Computed values

SCC-DFTB (tight binding) run on hexagonal diamond silicon, -0.75% biaxial strain in the (0001) plane finished: lowest zone-center optical phonon frequency (negative if imaginary) = 125.1 cm-1
HISS run on N4 W1 Zn3 (No. 121) (remark: doubtful) finished: directional harmonic mean hole mass ⟨1/m_h*⟩⁻¹ = 1.566 m₀
PBEsol run on C1 Mo1 Ti2 (No. 12), on the lattice of Ti2NbC (remark: without LO-TO splitting) finished: highest-frequency Γ mode without LO–TO splitting = 634 cm-1
r2SCAN run on Hg1 S5 Zn4 (No. 82), +0.8% biaxial strain in the (001) plane finished: cell volume per atom = 20.8 Å³ per atom
r2SCAN run on K1 Li1 Mg1 Se2 (No. 119) finished: lattice thermal conductivity parallel to c (300 K) = 0.697 W/mK
PET-OMat-S (machine-learned potential) run on Mo4 Ta1 W1 (No. 65), -3% biaxial strain in the (010) plane finished: cell volume per atom = 15.6 Å³ per atom
MS0 run on hcp aluminum (No. 194) finished: mean density of states in a window of roughly ±0.4 eV centred on E_F = 0.416 states/eV per atom
SevenNet-0 (machine-learned potential) run on Al4 Cu1 Si1 (No. 141) finished: c44 = 23.66 GPa, VRH Poisson's ratio = 0.413